Calculated properties

According to r²SCAN+rVV10, the Co4Pt5Cu(101) surface (space group P4/mmm) (10.6 Å thick) has a net moment of 1.03 μB per atom. At the DFT (r2SCAN) level, the (100) surface of Co3Ga (space group I4/mmm) (5.4 Å film) shows a work function of 4.33 eV. At the PET-OMat-S (machine-learned potential) level, CaPtZn2 (space group R3m) shows a volume of 21.1 Å³ per atom. According to DFT (PBEsol), Ba2CuAgF12 (space group C2/m) has a computed band gap of 0.00 eV.